Computed values

* BaSrTiSnO6 [Pmm2]: GGA-PBE (remark: doubtful: it includes the strain energy of another functional's geometry) enthalpy of formation -2.5 eV/atom
* Pd2Pt2Si3Ge [Pm]: MACE-MPA-0 (machine-learned potential) enthalpy of formation -0.6 eV/atom
* Ti5NbN6 [C2/m]: MACE-MPA-0 (machine-learned potential) enthalpy of formation -1.6 eV/atom
* Al5GaAs4Sb2 [P1]: GGA-PBE enthalpy of formation -0.3 eV/atom